crystal  functional  remark  result
a-Zr51Ni9N40 (at.%)  DFT (r2SCAN)  a learned potential made the glass  ρ 6.475 g/cm³; CN_avg 9.17; average bond length 2.709 Å; energy of formation from the elements -1.28 eV atom⁻¹
amorphous Si16Te84  r²SCAN+rVV10  a learned potential made the glass  ρ 5.121 g/cm³; modulus of elasticity 18.6 GPa; CN_avg 2.46; average bond length 2.684 Å; energy of formation from the elements 0.0716 eV atom⁻¹
a-(Al2O3)0.399(HfO2)0.601  r²SCAN with HSE06's shift  a learned potential made the glass  calculated Tauc bandgap Eg 5.77 eV; refractive index at 633 nm 1.894
amorphous Si53Mg47 oxide  DFT (r2SCAN)  a learned potential made the glass  form. energy -2.921 eV atom⁻¹
a-S60Sb40  r²SCAN+rVV10  a learned potential made the glass  ρ 4.025 g/cm³; modulus of elasticity 17.5 GPa; CN_avg 2.46; average bond length 2.494 Å; energy of formation from the elements -0.224 eV atom⁻¹
a-Y0.38Al0.34Hf0.28O0.753N0.591  r²SCAN with HSE06's shift  a learned potential made the glass  calculated Tauc bandgap Eg 3.74 eV; refractive index at 633 nm 2.204
a-Si0.65B0.2Mg0.15O1.026N0.483  r²SCAN+rVV10  a learned potential made the glass  average bond length 1.694 Å; energy of formation from the elements -2.22 eV atom⁻¹
a-As48Se52 (at.%)  r²SCAN with HSE06's shift  a learned potential made the glass  refractive index at 1550 nm 3.003
a-Si18Te82 (at.%)  a learned potential  -  ρ 4.964 g/cm³; total atom concentration 27.26 atoms/nm³; ⟨CN⟩ 2.515
amorphous Sb49Ge8S26Se17  r²SCAN with HSE06's shift  a learned potential made the glass  refractive index at 1550 nm 4.075
amorphous Si57Al24La19 oxynitride with 6% N  r²SCAN with HSE06's shift  a learned potential made the glass  refractive index at 633 nm 1.657
amorphous Ti49Ba36Nb15 oxide  r²SCAN+rVV10  a learned potential made the glass  ρ 4.648 g/cm³; modulus of elasticity 70.8 GPa; mean coordination of the cations 6.32; average bond length 2.328 Å; energy of formation from the elements -3.30 eV atom⁻¹
a-Ge5Sb38Se57 (at.%)  r²SCAN with HSE06's shift  a learned potential made the glass; this method failed a lab check: Tauc gap, between like materials  calculated Tauc bandgap Eg 1.25 eV
a-In12Si35Te53 (at.%)  r²SCAN+rVV10  a learned potential made the glass  ρ 4.561 g/cm³; modulus of elasticity 24.0 GPa; CN_avg 2.95; average bond length 2.589 Å; energy of formation from the elements -0.0493 eV atom⁻¹
amorphous Ge11Se84Te5  r²SCAN+rVV10  a learned potential made the glass  ρ 4.329 g/cm³; modulus of elasticity 13.1 GPa; CN_avg 2.23; average bond length 2.392 Å; energy of formation from the elements -0.00629 eV atom⁻¹
amorphous Co71Nb17B12  DFT (r2SCAN)  a learned potential made the glass  ρ 8.596 g/cm³; CN_avg 12.2; average bond length 2.522 Å; energy of formation from the elements 0.0207 eV atom⁻¹